DFT results

Crystal  Space group  Case  Theory  Remark  ⁶⁷Zn isotropic hyperfine interaction A$_{iso}$ [MHz]  Axial hyperfine parameter b(⁶⁷Zn) (where A∥ = a + 2b) [MHz]
wurtzite ZnO  P63mc  Ga on Zn's site next to a vacancy of Zn, charge +1, spin 1, about Cs symmetry, nucleus: Zn with 4 O at 1.93 to 2.01 Å, 2.01 Å from the atom with the most spin, mean of 2 alike  DD-PBE0 on HSE06 geometries  the isotropic part lacks core polarization  -8.97  1.12